DFT results

r²SCAN predicts that BiPd2Pt in Pmma has a real relative permittivity (n² − k²) at 633 nm of -6.3 and an optical dielectric constant (imaginary part, 633 nm) of 28.
r²SCAN gives Au2CeSi2 in I4/mmm a number of 3p electrons per silicon atom in filled states of 3.0 and a centre of gravity of the occupied Si 3p states with respect to the Fermi energy of -3.99 eV.
r²SCAN predicts that Nb6Ta2W in P-1 has a mean net atomic charge of Ta from Bader analysis of -0.14 e, a mean net atomic charge of Nb from Bader analysis of 0.18 e and a mean net atomic charge of W from Bader analysis of -0.81 e.
r²SCAN gives the 193Ir Mössbauer spectrum of RhIr2Sn4 in C2/m an Ir IS vs. Ir metal of -0.43 mm/s.
r²SCAN predicts that O5PuRb4 in I4 has a hole effective mass along the c axis of 9.7 mₑ.
r2SCAN shifted to the HSE06 gap predicts that Ge2HfIr2Li2Ti in P-4m2 has a refractive index for 589 nm light polarised normal to the c axis of 4.63 and a c-axis refractive index at 589 nm of 4.58.
r²SCAN gives GaIr2O6 in P321 a G of 114 GPa, a Young's modulus (Y) of 297 GPa, a lateral contraction ratio ν of 0.31, a density ρ of 9.95 g/cm³, a B of 248 GPa and an elastic anisotropy index Aᵁ of 0.79.
r²SCAN predicts that In8Sn3 in C2/m has a number of 5p electrons per tin atom in filled states of 2.3 and a centre of gravity of the occupied Sn 5p states with respect to the Fermi energy of -3.02 eV.